We ran rev-vdW-DF2 on atomic C adsorbed on Mo(111) and found that its minimum adsorbate–surface C–Mo distance is 2.08 Å.